- AsCuLi2 in P6_3/mmc: r2SCAN+rVV10 atomic volume 14.6 Å³/atom
- PRuSc in Pnma: r2SCAN+rVV10 atomic volume 14.9 Å³/atom
- Al2GaV in I4/mmm: DFT-r2SCAN formation enthalpy -0.31 eV atom⁻¹
- La4O5Se in P-3m1: DFT-r2SCAN magnetic moment 0.00 Bohr magnetons per atom
- Si2ON2 in C2/c: DFT-r2SCAN hole effective mass in the heaviest direction 7.07 m_0, VB1–VB2 splitting at the VBM 0.42 eV, minimum energy separation to the next conduction band for states near the CBM 1.15 eV, minimum splitting between the top two valence bands near the VBM 0.23 eV
- Ag2ClI in P3m1: DD-RSH-CAM with spin-orbit coupling computed electronic band gap 3.01 eV
- I2SiSr3 in Immm: G0W0@r2SCAN lowest direct Eg^QP (G0W0 from r2SCAN) 0.88 eV, r2SCAN-based G0W0 direct–fundamental gap difference 0.11 eV
- CdK2Sn in Cmcm: r2SCAN+rVV10 ρ_calc 3.49 g cm⁻³, energy relative to the most stable decomposition products -42 meV/atom, atomization energy per atom 1.94 eV atom⁻¹
- CFN2Sc in Pmmm: DFT-HSE06 (remark: without LO-TO splitting) top zone-centre optical mode 2114 cm^-1
- S5Sc4Tb in I4/m: anisotropic Eliashberg theory in r2SCAN Tc within anisotropic Migdal-Eliashberg theory at the r2SCAN level 9.8 K
- HLuNiP in P4/nmm: DFT-r2SCAN ρ_calc 9.02 g cm⁻³, atomization energy per atom 4.67 eV atom⁻¹, total density of states (TDOS) at EF 0.47 per eV per atom
- elpasolite BiCs2F6Na in Fm-3m: DD-r2SCANH with spin-orbit coupling computed electronic band gap 7.69 eV
- AlGe2Y2 in P4/mbm: DFT-r2SCAN ρ_calc 5.51 g cm⁻³, energy relative to the most stable decomposition products 24 meV/atom, atomization energy per atom 4.72 eV atom⁻¹, total density of states (TDOS) at EF 0.38 per eV per atom
- NaNb3O9Zn in P3c1: DFT-r2SCAN ρ_calc 5.00 g cm⁻³, energy relative to the most stable decomposition products 62 meV/atom, atomization energy per atom 6.01 eV atom⁻¹
- AgBr5La2S in Pm: DD-r2SCANH with spin-orbit coupling DD-r²SCANH direct–fundamental gap difference Eg,dir − Eg 0.07 eV
- BaCl2O4 in Imm2: DFT-r2SCAN ρ_calc 3.47 g cm⁻³, energy relative to the most stable decomposition products 458 meV/atom, atomization energy per atom 3.11 eV atom⁻¹